DFT results

Q: What does PBEsol give for cubic perovskite CdKF3?
A: The lowest optical phonon at the zone centre (negative if imaginary) is -46.26 cm⁻¹ and the mean electronic relative permittivity is 2.344.

Q: What does PBEsol give for Cs2S3 [Cmc21] (on the lattice of Cs2Se3)?
A: The lowest optical phonon at the zone centre (negative if imaginary) is 25.93 cm⁻¹, the mean electronic relative permittivity is 3.748 and the long-wavelength refractive index (mean over directions) is 1.936.

Q: What does SevenNet-l3i5 (machine-learned potential) give for Zn4SiS6 [Cc]?
A: The lowest optical phonon at the zone centre (negative if imaginary) is 51.61 cm⁻¹.

Q: What does r²SCAN give for a sheet of HfS2 (+3% biaxial strain in its plane)?
A: The lowest optical phonon at the zone centre (negative if imaginary) is 145.1 cm⁻¹.

Task: estimate the SevenNet-l3i5 (machine-learned potential) result for MoZrLi2O4 [P-6m2].
Answer: lowest optical phonon at the zone centre (negative if imaginary) -34.27 cm⁻¹

Task: estimate the MACE-MPA-0 (machine-learned potential) result for TlSbS3 [Pnma].
Answer: lowest optical phonon at the zone centre (negative if imaginary) 19.84 cm⁻¹

Task: estimate the MACE-MPA-0 (machine-learned potential) result for NiTiGe [P4/nmm].
Answer: lowest optical phonon at the zone centre (negative if imaginary) 115.5 cm⁻¹

Q: What does PBE give for CaGaSiH [P3m1] (on the lattice of CaGaGeH)?
A: The lowest optical phonon at the zone centre (negative if imaginary) is 134.7 cm⁻¹.